{"compound": "Al1 Cu1 Hf1 Zn1", "space_group": "F-43m, #216", "method": "HSE", "V/N [Å³ per atom]": 15.6}
{"compound": "Ag5 Ni2", "space_group": "C2/m, #12", "method": "PET-OMat-S (machine-learned potential)", "V/N [Å³ per atom]": 15.7}
{"compound": "Cu1 Nb2 O1 S5", "space_group": "P1, #1", "method": "r²SCAN", "V/N [Å³ per atom]": 21.3}
{"compound": "Si7 Sn5", "space_group": "Cm, #8", "system": "at 3 gigapascals", "method": "r²SCAN", "V/N [Å³ per atom]": 26.1}
{"compound": "As1 Cl2 F1", "space_group": "Cm, #8", "system": "at 6 gigapascals", "method": "HSE06+D3(BJ)", "V/N [Å³ per atom]": 19.5}
{"compound": "Au1 C4 N3", "space_group": "Ima2, #46", "method": "r²SCAN+D3(BJ)", "remark": "doubtful: it relaxed to a cell whose proportions differ from the given one's by over 8%", "V/N [Å³ per atom]": 14.8}
{"compound": "Sn3SiGe4", "space_group": "Amm2", "system": "+0.5% biaxial strain in the (100) plane", "method": "HSE", "V/N [Å³ per atom]": 27.1}
{"compound": "Rb2Mg2H4ClF", "space_group": "I4/mmm", "method": "rVV10", "V/N [Å³ per atom]": 16.2}